DFT results

Compound & Space group & Case & Method & Remark & Result & lab value \\
\hline
Sc2TiN3 & P-3m1 & on the lattice of Sc2HfN3 & v2-sregTM & - & electronic DOS in a window of about ±0.2 eV centered on the Fermi energy 0.259 states/eV per atom & - \\
intermetallic Mg3GaSn4 & Pmmm & +1% (001) biaxial strain & PBEsol & - & electronic DOS in a window of about ±0.2 eV centered on the Fermi energy 0.444 states/eV per atom; E(ε) − E(0) 0.854 meV/atom; half-trace of the in-plane stress tensor (compression negative) 0.564 GPa & - \\
ReS4Se2W2 & Cm & - & r2SCAN+D3(BJ) & - & electronic DOS in a window of about ±0.2 eV centered on the Fermi energy 0.493 states/eV per atom & - \\
TiAgZn6 & P4/mmm & - & r2SCAN & - & electronic DOS in a window of about ±0.2 eV centered on the Fermi energy 0.345 states/eV per atom & - \\
chromium iridium cobalt silicide Cr4IrCoSi2 & P-4m2 & - & LDA & doubtful & electronic DOS in a window of about ±0.2 eV centered on the Fermi energy 0.884 states/eV per atom; spin polarization around the Fermi energy 82.51 %; maximum site-projected spin moment 1.559 μB & - \\
intermetallic CoIr2Zn & P4mm & - & LDA & - & electronic DOS in a window of about ±0.2 eV centered on the Fermi energy 1.001 states/eV per atom; average Fermi velocity 3.196 10⁵ m/s; spin polarization around the Fermi energy 4.76 %; maximum site-projected spin moment 0.335 μB & - \\
intermetallic CsNaHgBi & R3m & - & r2SCAN & - & electronic DOS in a window of about ±0.2 eV centered on the Fermi energy 0.970 states/eV per atom; average Fermi velocity 2.152 10⁵ m/s & - \\
Y2TeS & P63/mmc & - & SCAN & - & electronic DOS in a window of about ±0.2 eV centered on the Fermi energy 0.269 states/eV per atom & - \\
rock-salt CoO & Fm-3m & +1.6% biaxial strain in the (110) plane, other dimensions held & SOGGA & not the ground state & electronic DOS in a window of about ±0.2 eV centered on the Fermi energy 1.945 states/eV per atom; average Fermi velocity 1.217 10⁵ m/s; spin polarization around the Fermi energy -74.47 %; maximum site-projected spin moment 2.502 μB; E(ε) − E(0) 3.971 meV/atom; half-trace of the in-plane stress tensor (compression negative) 4.702 GPa & unstrained CoO (Fm-3m): ordered moment = 3.8 μB (for Co, bulk) \\
BaCuTe2 & P4/nmm & - & r2SCAN & - & electronic DOS in a window of about ±0.2 eV centered on the Fermi energy 0.215 states/eV per atom & - \\
CGeZr2 MAX phase & P63/mmc & - & HSE06 & - & electronic DOS in a window of about ±0.2 eV centered on the Fermi energy 0.277 states/eV per atom & - \\
VRh3 & Pm-3m & +2.4% biaxial strain in the (111) plane, other dimensions held & r2SCAN & - & electronic DOS in a window of about ±0.2 eV centered on the Fermi energy 0.601 states/eV per atom; average Fermi velocity 4.807 10⁵ m/s; E(ε) − E(0) 30.81 meV/atom; half-trace of the in-plane stress tensor (compression negative) 14.38 GPa & - \\
terbium manganese antimonide TbMnSb2 & P4/nmm & - & HISS & - & electronic DOS in a window of about ±0.2 eV centered on the Fermi energy 0.310 states/eV per atom; spin polarization around the Fermi energy 30.76 %; maximum site-projected spin moment 6.178 μB & - \\
palladium selenide Pd6Se & R-3m & under uniaxial strain of +2% in the [1-100] direction & MVS & doubtful: the average over energy may be far from the value at the Fermi level itself, and can even change the other way & electronic DOS in a window of about ±0.2 eV centered on the Fermi energy 0.850 states/eV per atom & - \\
CScSeY & P63mc & - & PBEsol & - & electronic DOS in a window of about ±0.2 eV centered on the Fermi energy 0.088 states/eV per atom; G_VRH 75.81 GPa; VRH-averaged elastic modulus E 186.0 GPa; c11 203.1 GPa; c12 68.34 GPa; c13 61.74 GPa & - \\
intermetallic RuCu4Ag4 & I4/mmm & - & r2SCAN & - & electronic DOS in a window of about ±0.2 eV centered on the Fermi energy 0.435 states/eV per atom; spin polarization around the Fermi energy -37.26 %; maximum site-projected spin moment 1.500 μB & - \\